Calculated properties

Mg3MnS4 (P2/c) | r2SCAN | stiffness matrix element C44: 52.9 GPa | stiffness matrix element C55: 53.1 GPa | stiffness matrix element C66: 54.7 GPa | stiffness matrix element C15: 2.0 GPa | stiffness matrix element C25: -2.4 GPa | stiffness matrix element C35: 0.1 GPa